First-principles data

1. intermetallic La3Pd4Ag4 [Immm]: DFT (PBEsol) atomic volume 21.2 Å³ per atom
2. intermetallic Ta5V3 [P4/mmm]: r2SCAN meta-GGA atomic volume 16.4 Å³ per atom
3. CdIrF6 [R-3]: r2SCAN meta-GGA atomic volume 14.0 Å³ per atom
4. Ir5Ni [Amm2], at 2 GPa: DFT (PBEsol) atomic volume 13.5 Å³ per atom